PET-OMat-S+D3(BJ) (machine-learned potential) run on Be2HgZnS4 (P3m1, #156) finished: energy of formation = -0.7 eV per atom
DFT-PBEsol run on NbVAu2 (P4/mmm, #123), (110) in-plane biaxial strain of +1.5% finished: volume = 16 Å³ per atom
DFT-PBEsol run on ScAl4P5 (I-4, #82) finished: energy of formation = -0.6 eV per atom
MACE-MPA-0 (machine-learned potential) run on RuCoNiAl3 (P4mm, #99), (110) in-plane biaxial strain of +2% (remark: without LO-TO splitting) finished: top optical phonon = 315 cm⁻¹